Fm-3m PbSe(111) on P63/mmc BN(0001) was studied in r2SCAN+rVV10, where its work of separation equals 0.216 J m-2, its shortest nearest-neighbor distance across the interface equals 3.37 angstrom and its dipole potential step across the interface equals 0.278 eV.
Within r2SCAN+rVV10, Fd3̄m Si(110) covered by Pnma LaGaO₃(100), lattice match 2 is found to have a work of separation of 1.99 J m-2, a shortest nearest-neighbor distance across the interface of 1.76 angstrom and a dipole potential step across the interface of -2.16 eV.
Within r2SCAN+rVV10 with HSE06 band edges, P4₂/nmc ZrO₂(001) on top of C2/c BiVO₄(010) is found to have a valence band offset ΔEv (positive if lower in BiVO₄) of -1.05 eV and a conduction band offset ΔEc (positive if lower in BiVO₄) of 1.50 eV.
A (110) slab of As1 Cu1 Ge1 Zr1 (space group P4/nmm, #129) was studied in r²SCAN, where its work function Φ equals 4.18 eV.
P2₁/m HfS₃(001) covered by Pbam Ti₉Se₂(100) was studied in r2SCAN+rVV10, where its shortest nearest-neighbor distance across the interface equals 2.28 angstrom and its dipole potential step across the interface equals -0.852 eV.
P3̄m1 Sm₂O₂Se(011̄1) covered by Fm3̄m Ag(111) was studied in r2SCAN+rVV10, where its shortest nearest-neighbor distance across the interface equals 2.39 angstrom and its dipole potential step across the interface equals 1.18 eV.
monolayer Sb₂Te₃ supported on Fe(110) was studied in r2SCAN+rVV10 with HSE06 band edges (remark: the sheet didn't stay whole; this method failed a lab check: a barrier's change between two contacts, against spectra), where its ΦBn equals -0.340 eV and its ΦBp equals 1.07 eV.
VZn2 (space group I4/mmm) was studied in r²SCAN, where its computed bandgap equals 0.00 eV.
Within r2SCAN+rVV10, the ZrNBr homobilayer (parent space group 59) is found to have a work of separation of 0.223 J m-2, an interlayer shear stiffness of 15.8 GPa/nm and a z_min(upper-layer nuclei) − z_max(lower-layer nuclei) of 2.77 angstrom.
Within r2SCAN+rVV10 with HSE06 band edges, R3m Ga₃PO₇(112̄0) on top of Fd3̄m Si(111) is found to have a valence band offset ΔEv (positive if lower in Si) of -3.22 eV and a conduction band offset ΔEc (positive if lower in Si) of 1.13 eV.
Within r2SCAN+rVV10, P4̄m2 Ga₂AsP(100) [zincblende (110)] covered by Pm3̄m BaMoO₃(110) (remark: this method failed a lab check: work of separation) is found to have a work of separation of 1.36 J m-2.
P6₃/mmc MoTe₂(0001) covered by P6₃22 BaAl₂O₄(0001) was studied in r2SCAN+rVV10, where its work of separation equals 0.369 J m-2, its shortest nearest-neighbor distance across the interface equals 3.14 angstrom and its dipole potential step across the interface equals 0.371 eV.
Within r²SCAN, Mg3 S1 Se2 (space group P3̄m1, #164) is found to have a formation energy of -1.52 eV/atom.
Within r2SCAN+rVV10 with HSE06 band edges, Fm-3m Ir(111) on Fm-3m CaO(100) (remark: this method failed a lab check: a barrier's change between two metals on one substrate) is found to have a ΦBn of 2.81 eV and a ΦBp of 2.50 eV.
Within r2SCAN+rVV10, P6₃/mmc MoTe₂(0001) covered by P3₁21 GaAsO₄(0001) is found to have a work of separation of 0.373 J m-2, a shortest nearest-neighbor distance across the interface of 3.01 angstrom and a dipole potential step across the interface of 0.874 eV.
the ZnO/Mg₀.₁₂₅Zn₀.₈₇₅O heterojunction, strained to ZnO (0001) was studied in HSE06 + SOC (remark: this method failed a lab check: barrier for holes), where its valence band offset ΔEv (positive if lower in Mg₀.₁₂₅Zn₀.₈₇₅O) equals 0.104 eV.